Computed values

r2SCAN predicts that a vacant O site near the interface of the HfO2/SiO2 stack on the (001) face of Si (1.1 Å into the amorphous SiO2 from interface 1, the upper (001) face of Si against SiO2, total charge 0, reaction: Si-Si + HF → Si-F + H-Si) (remark: one path at one site in one model; may include a change elsewhere in the stack; not checked against measurements) has an energy of the initial state with respect to the neutral site plus free HF of -0.32 eV, an ETS − E(site⁰) − E(HF, gas) of 0.57 eV and an EFS − E(site⁰) − E(HF, gas) of -2.85 eV. RPBE predicts that a regular Al-O bond near the interface of Al2O3 on Ga-terminated GaAs(001) (1.2 Å into the amorphous Al2O3 from interface 1, the upper cation-terminated (001) face of GaAs against Al2O3, total charge 0, reaction: Al-O + HF → Al-F + H-O) (remark: one path at one site in one model; the bonds that change differ from those named; may include a change elsewhere in the stack; the start is hardly a minimum; not checked against measurements) has an energy of the initial state with respect to the neutral site plus free HF of 1.35 eV. r2SCAN predicts that regular Al-O bond near the a-Al2O3/a-InGaZn4O7 interface (1.3 Å into the amorphous Al2O3 from interface 2, total charge 0, reaction: among the atoms of Al-O + HF, a step that breaks Ga-O, In-O, Zn-F, Zn-O, O-Al, O-H, Al-O and Al-O and forms In-O, Zn-O, O-Al, O-H, O-Al, Al-O, Al-F and Al-F) (remark: one path at one site in one model; not checked against measurements) has an energy of the initial state with respect to the neutral site plus free HF of -0.16 eV and an EFS − E(site⁰) − E(HF, gas) of 0.24 eV. r2SCAN+rVV10 gives a regular Si-O bond near the interface of Si4O5N2 on Si(001) (0.7 Å into the Si from interface 1, total charge 0, reaction: Si-O + HF → Si-F + H-O) (remark: one path at one site in one model; not checked against measurements) an energy of the initial state with respect to the neutral site plus free HF of 0.13 eV, an ETS − E(site⁰) − E(HF, gas) of 0.55 eV and an EFS − E(site⁰) − E(HF, gas) of -0.85 eV. RPBE gives a regular Ga-O bond near the interface of amorphous HfO2 on amorphous InGaZnO4 (1.4 Å into the amorphous InGaZnO4 from interface 1, total charge 0, reaction: among the atoms of Ga-O + HF, a step that breaks Ga-O, In-O, In-O, In-O, In-F, In-O, In-O, Zn-O, Zn-O, O-Hf, O-Hf and Hf-O and forms Ga-F, Ga-O, Ga-O, Ga-O, In-O, In-O, In-O, In-O, Zn-O, O-Hf, Hf-O, Hf-O and Hf-H) (remark: one path at one site in one model; may include a change elsewhere in the stack; not checked against measurements) an energy of the initial state with respect to the neutral site plus free HF of -0.16 eV and an EFS − E(site⁰) − E(HF, gas) of 0.92 eV. r2SCAN predicts that regular Hf-O bond near the a-HfO2/a-InGa3Zn2O8 interface (1.6 Å into the amorphous HfO2 from interface 2, total charge 0, reaction: Hf-O + HF → Hf-F + H-O) (remark: one path at one site in one model; the start was held apart, and is no minimum; not checked against measurements) has an energy of the initial state with respect to the neutral site plus free HF of 0.60 eV. RPBE predicts that oxygen vacancy near the SiO2/Si(001) interface (5.9 Å into the amorphous SiO2 from interface 1, total charge 0, reaction: Si-Si + HF → Si-F + H-Si) (remark: one path at one site in one model; not checked against measurements) has an energy of the initial state with respect to the neutral site plus free HF of 1.41 eV, an ETS − E(site⁰) − E(HF, gas) of 2.01 eV and an EFS − E(site⁰) − E(HF, gas) of -0.32 eV. HSE06 predicts that an ordinary bond between two As atoms in the near-interface region of Al2O3 on (001)-oriented, As-terminated In0.5Ga0.5As (1.2 Å into the In0.5Ga0.5As from interface 1, the upper As-terminated (001) face of In0.5Ga0.5As against Al2O3, total charge 0, reaction: among the atoms of As-As + HF, a step that breaks As-As, Al-O and F-H and forms As-As, As-H, Al-F and Al-F) (remark: one path at one site in one model; an end point may not be fully relaxed; not checked against measurements) has an energy of the initial state with respect to the neutral site plus free HF of -0.03 eV and an EFS − E(site⁰) − E(HF, gas) of -1.52 eV.